Task: estimate the WC result for Y2BiO2 (I4/mmm).
Answer: density of states within about 0.4 eV of the Fermi level 0.123 states/eV per atom

Task: estimate the optB88-vdW result for I substituting for S (next to 1 Mo and 2 Nb) in NbMo2ReS8 (Pmm2) (1 in 16).
Answer: density of states within about 0.4 eV of the Fermi level 0.323 states/eV per atom

Task: estimate the N12 result for monoclinic TiBrClI (P2<sub>1</sub>/m, no. 11) (remark: doubtful: it includes the strain energy of another functional's geometry).
Answer: formation energy -1.17 eV per atom

Task: estimate the DFT (r2SCAN) result for rhombohedral Mg<sub>3</sub>ZrCu<sub>4</sub> (R-3m, no. 166).
Answer: lattice constant a 4.453 Å, lattice constant c 22.00 Å, density 5.514 g/cm³, mean distance to the nearest neighbour 2.717 Å and shortest distance between two atoms 2.703 Å

Q: What does DFT (r2SCAN) give for orthorhombic InAl<sub>2</sub>P<sub>2</sub>Sb (Imm2, no. 44)?
A: The volume is 24.8 Å³ per atom.

Task: estimate the DFT-PBEsol result for cubic SmCu2In(110) surface (Fm-3m) (7.1 Å thick) (remark: not the ground state).
Answer: density of states within about 0.2 eV of the Fermi level 2.897 states/eV per atom and spin polarisation near the Fermi level 83.74 %

Task: estimate the DFT-PBEsol result for Cu<sub>Sb</sub><sup>×</sup> in tetragonal Cu<sub>3</sub>SbTe<sub>4</sub> (I-42m, no. 121) (simulation box of 40 atoms).
Answer: density of states within about 0.4 eV of the Fermi level 0.467 states/eV per atom

Q: What does DFT-PBEsol give for the (110) facet of chalcopyrite CuBSe<sub>2</sub> (slab thickness = 7.4 Å)?
A: The electron affinity is 4.05 eV.

Q: What does hybrid DFT (HSE06) give for the (11-20) facet of trigonal ordered Cd<sub>0.25</sub>Hg<sub>0.5</sub>Zn<sub>0.25</sub>S (P3m1, no. 156) (slab thickness = 8.1 Å)?
A: The electron affinity is 4.19 eV.

Q: What does DFT (r2SCAN) give for the (001) surface of ZrPtSi2 (Cmcm) (9.8 Å film)?
A: The computed band gap is 0.00 eV.

Q: What does DFT-PBEsol give for orthorhombic TaMoSi (Pnma, no. 62)?
A: The volume is 15.2 Å³ per atom.

Task: estimate the HSE06+D3(BJ) result for a freestanding sheet of monoclinic Nb<sub>2</sub>WMo<sub>2</sub>S<sub>10</sub> (Cm, no. 8) (1L).
Answer: work function 6.13 eV